First-principles data

formula  space group  theory  refractive index along the a axis at 589 nm  refractive index n along [010] at λ = 589 nm  refractive index n in the crystallographic c direction at λ = 589 nm
orthorhombic ZnSrBaS$_3$  Pnma  r2SCAN+rVV10 shifted to the HSE06 gap  2.30  2.35  2.31